the Be + F dissociation channel of the isolated BeF molecule was studied in ωB97M-V//ωB97X-D3(BJ) (remark: not checked against measurements), where its BDE at 0 K equals 5.68 eV.
Within B2GP-PLYP-D3(BJ)//ωB97X-D3(BJ), the GeHCl2 + F channel of gas-phase GeHFCl2 dissociation (remark: not checked against measurements) is found to have a BDE at 0 K of 5.27 eV.